DFT results

Formula, Symmetry, Case, Functional, Result
Ba2LaO3, Immm, "(010) surface, 10.6 Å film", DFT-HSE06, DOS within ~0.2 eV of E_F 0.263 states/eV per atom
TaW7As8, Cm, -, DFT-r2SCAN, ΔE_f -0.1 eV atom⁻¹